DFT results

CH2CCHCHCHCCH adsorbed on Rh(100) by RPBE//rev-vdW-DF2 (remark: the same calculation in rev-vdW-DF2 missed its lab check) => adsorption energy ΔE_ads (exothermic negative) -4.30 eV, reaction energy of formation from gaseous CH4 and gaseous H2 7.89 eV
NbF5 on the N(CH3)2-modified NbSi2(10-12) slab (silicon termination, initial N(CH3)2 surface density 3.3 per nm²), supercell area of 1.53 nm² by rev-vdW-DF2 (remark: this method missed its lab check on clean surfaces; the surface itself rearranges; an adsorbed state may be short-lived; the search may have missed a lower arrangement of the layer) => adsorption energy ΔE_ads (exothermic negative) -0.89 eV
O2/H2S-precovered zinc-blende ZnS(110) (one H2S per top Zn, 33% split into SH and H), molecular adsorption, coverage 0.82 nm⁻² by rev-vdW-DF2//r²SCAN+rVV10 (remark: not checked against measurements; at best metastable, as a reacted form is lower in r2SCAN+rVV10) => adsorbate binding energy Eb (more negative = stronger binding) -0.12 eV
acetylacetone (enol) adsorbed on AlN(10-10), with one NH2 on each top Al and one H on each top N, molecular adsorption, coverage 1.08 nm⁻² by ωB97M-V//r²SCAN+rVV10 (remark: not checked against measurements; at best metastable, as a reacted form is lower in r2SCAN+rVV10) => adsorbate binding energy Eb (more negative = stronger binding) -0.58 eV
adsorbed HF on tetragonal WSi2(112) (Si termination, 12.1 F/nm² preadsorbed), supercell area of 1.24 nm² by rev-vdW-DF2 (remark: this method missed its lab check on clean surfaces; the surface itself rearranges; an adsorbed state may be short-lived; the layer has a lower arrangement that the search missed; the search may have missed a lower arrangement of the layer; may include a further rebuilding of the surface) => adsorption energy ΔE_ads (exothermic negative) -0.31 eV, change in E_ads with respect to the pristine surface (positive = less strongly bound) -0.05 eV
Ru(CH2CHCHCH2)(PhEt) adsorbed on Ru(0001) precovered with 5.0 O per nm², 1.59 nm² cell, PhEt: ethylbenzene by rev-vdW-DF2 (remark: this method missed its lab check on clean surfaces; a pose with a barely broken bond is lower; an adsorbed state may be short-lived) => adsorption energy ΔE_ads (exothermic negative) -2.63 eV
AlH3(N(CH3)3) adsorbed at the mixed Al–Sc termination of Al3Sc(111) in the presence of 3.4 pre-adsorbed N(CH3)2 per nm², supercell area of 1.16 nm² by rev-vdW-DF2 (remark: this method missed its lab check on clean surfaces; the layer rearranges into a higher form than its reference, and a lower one may exist; an adsorbed state may be short-lived) => adsorption energy ΔE_ads (exothermic negative) -0.52 eV
acetic acid adsorbed on bare amorphous Al2O3, molecular adsorption, coverage 0.90 nm⁻² by RPBE-D3//r²SCAN+rVV10 (remark: not checked against measurements; one small patch, and a learned potential made the glass; at best metastable, as a reacted form is lower in r2SCAN+rVV10) => adsorbate binding energy Eb (more negative = stronger binding) -1.53 eV